| crystal | symmetry | case | method | volume [Å³/atom] |
|---|---|---|---|---|
| PtPdNi2Ge4 | Pm | - | MACE-MPA-0 (machine-learned potential) | 15.3 |
| CoFeB | #46 | biaxial ε_∥ = -0.8%, (001) plane | PBEsol | 8.5 |